First-principles data

compound, space group, system, functional, remark, result
LuSi2NbO8, I-4m2, -, DFT (LDA), -, volume 10.7 Å³ per atom
Ti8CN, Fm-3m, -, DFT (r2SCAN), without LO-TO splitting, highest zone-center phonon 604 cm⁻¹
SrPbSO6, P312, on the lattice of SrGeSO6, HSE06+BSE, -, binding energy of the lowest direct exciton 0.627 eV; energy of the lowest bright exciton 4.013 eV; refractive index at 589 nm with excitons 1.949
Cr2S3, R-3c, -, DFT (r2SCAN), -, volume 17.1 Å³ per atom
BaSrB2O5, P1, -, DFT-PBEsol, -, shear modulus (Hill average) 25.81 GPa; Young's modulus (Hill average) 68.97 GPa; Poisson's ratio (Hill average) 0.336; longitudinal speed of sound in a polycrystal 5.007 km/s; transverse speed of sound in a polycrystal 2.487 km/s
FeCoSi4, I422, -, DFT-PBEsol, -, bulk modulus 198 GPa
MgIn2Sc3Cu6, Immm, -, hybrid DFT (HSE06), -, density of states within about 0.4 eV of the Fermi level 0.379 states/eV per atom; energy of mixing from MgScCu2 and InScCu2 in the Fm-3m structure 3.952 meV/atom
ZrSc2Pt3Pd3In3, Imm2, "(100) biaxial strain, ε = +2%", MS0, -, volume 17.8 Å³ per atom